compound & space group & case & theory & result \\
\hline
TiTaRu2 & P4/mmm & - & r²SCAN & density of states within about 0.2 eV of the Fermi level 0.741 states/eV per atom; mean Fermi velocity 3.374 10⁵ m/s \\
AlCoTi4N2 & No. 187 & - & GGA-PBEsol & density of states within about 0.2 eV of the Fermi level 0.726 states/eV per atom \\
MoVS4 & No. 187 & cell parameters taken from TaMoS4 & PBE+D3(BJ) & density of states within about 0.2 eV of the Fermi level 0.268 states/eV per atom; spin polarisation near the Fermi level -51.88 %; largest spin moment on one atom 0.759 μB \\
Mg3Sb2P4 & No. 215 & +1.2% (001) biaxial strain & r²SCAN & density of states within about 0.2 eV of the Fermi level 0.202 states/eV per atom; energy relative to the unstrained cell 1.344 meV/atom; mean in-plane stress, positive in tension 0.748 GPa \\